Computed values

With PET-OMAD-S (machine-learned potential), we obtain for CuHgTlTe<sub>3</sub> (space group Cm, No. 8) a volume of 32.0 Å³ per atom.

Calculations on GaY2ScN4 (space group Cm) with r2SCAN meta-GGA yield a calculated smallest direct gap of 1.731 eV.